{"compound": "(100) face of Cu2O with 5.6 bridging OH groups per square nanometer, as a model of natively oxidized copper, against methylated amorphous SiO2 with 2.8 Si-CH3 and 1.4 OH groups per square nanometer, as a model of SiOCH", "system": "initial uptake of bis(ethylcyclopentadienyl)ruthenium after the inhibitor (dimethylamino)trimethylsilane (100 Pa; a full layer wherever it stays), p_precursor = 10 Pa", "method": "transition-state theory on r²SCAN+rVV10 (no better than guessing on published processes)", "remark": "this method missed its lab check on sticking probabilities; first steps on ideal surfaces, not a film's selectivity; one patch of a glass that a learned potential made; the slab may have a lower form; this approach missed its lab check on selectivity; uptake on oxidised Cu is rough", "log10 of the uptake rate on oxidised Cu over that on SiOCH (150 °C)": -8.2, "log10 of the uptake rate on oxidised Cu over that on SiOCH (250 °C)": -7.0, "log10 of the uptake rate on oxidised Cu over that on SiOCH (350 °C)": -5.9}